First-principles data

Zr₀.₃₃₃₃O₀.₆₆₆₇ glass, Sr_Zr center
functional: HSE06
remark: this method failed its lab check; a learned potential made the glass
standard deviation over sites of the transition level above valence band (0/-1): 0.15 eV
standard deviation over sites of the transition level above valence band (0/-2): 0.13 eV

amorphous GeO2, Al on Ge's site
functional: HSE06
remark: this method failed its lab check; a learned potential made the glass
standard deviation over sites of the transition level above valence band (0/-1): 0.17 eV

amorphous InGaZnO4, Sb on In's site
functional: HSE06
remark: this method failed its lab check; a learned potential made the glass
standard deviation over sites of the transition level above valence band (+1/0): 0.33 eV
standard deviation over sites of the transition level above valence band (+2/0): 0.29 eV

amorphous AlN, interstitial B
functional: HSE06
remark: this method failed its lab check in oxides; a learned potential made the glass
standard deviation over sites of the transition level above valence band (+3/+2): 0.34 eV
standard deviation over sites of the transition level above valence band (+2/+1): 0.50 eV
standard deviation over sites of the transition level above valence band (+3/+1): 0.33 eV

Al₀.₄O₀.₆ glass, Mn_Al center
functional: HSE06
remark: this method failed its lab check; a learned potential made the glass
standard deviation over sites of the transition level above valence band (+1/0): 0.26 eV
standard deviation over sites of the transition level above valence band (0/-1): 0.68 eV

Ga₀.₄O₀.₆ glass, Cuᵢ center
functional: HSE06
remark: this method failed its lab check; a learned potential made the glass
standard deviation over sites of the transition level above valence band (+2/+1): 0.39 eV

Hf₀.₃₃₃₃O₀.₆₆₆₇ glass, In_Hf center
functional: HSE06
remark: this method failed its lab check; a learned potential made the glass
standard deviation over sites of the transition level above valence band (0/-1): 0.19 eV
standard deviation over sites of the transition level above valence band (-1/-2): 0.25 eV
standard deviation over sites of the transition level above valence band (-2/-3): 0.40 eV
standard deviation over sites of the transition level above valence band (-1/-3): 0.28 eV

Al₀.₄₂₈₆N₀.₁₄₂₉O₀.₄₂₈₆ glass, La_Al center
functional: HSE06
remark: this method failed its lab check in oxides; a learned potential made the glass; the carrier often lies away from the defect
standard deviation over sites of the transition level above valence band (+1/0): 0.40 eV